{"compound": "normal Si-O bond near the interface of a-SiO₂ on a-InGaZnO₄", "system": "0.4 Å into the amorphous InGaZnO4 from interface 1, total charge 0, reaction: Si-O + H2 → Si-H + H-O", "method": "HISS", "remark": "one path at one site in one model; not checked against measurements", "forward barrier [eV]": 1.89, "reverse barrier [eV]": 1.93, "reaction energy (final less initial state) [eV]": -0.04}